DFT results

formula, case, method, remark, transition-state energy relative to the adsorbed reactant [eV], activation barrier for the back reaction starting from separately adsorbed products [eV], ETS − E(gas-phase reactant) [eV]
reaction CH3OH* → CH3* + OH* on Ru(0001) precovered with 1.3 hfac per nm², "1.59 nm² cell, hfac: hexafluoroacetylacetonate", optB88-vdW//rev-vdW-DF2, "the same calculation in rev-vdW-DF2 missed its lab check on clean surfaces' barriers; the barrier may be too high, as the path starts above the reactants' lowest state", 2.03, 2.65, 0.79